Compound	Space group	System	Functional	Independent-particle electronic dielectric constant ε∞ with SOC
Tl2PdCl4	P4/mmm	gap: HSE06, wavelength: 1550, thickness: 500	PBE with spin-orbit coupling, by independent particles and with the shift to HSE06's gap	4.25
Mg2ZrI6	P3m1	gap: HSE06, wavelength: 589, thickness: 500	PBE with spin-orbit coupling, by independent particles and with the shift to HSE06's gap	7.52
Cs2KBiBr6	I4/m	gap: HSE06, wavelength: 805, thickness: 500	PBE with spin-orbit coupling, by independent particles and with the shift to HSE06's gap	3.71
NaLuO2	I41/amd	gap: HSE06, wavelength: 589, thickness: 500	PBE with spin-orbit coupling, by independent particles and with the shift to HSE06's gap	3.57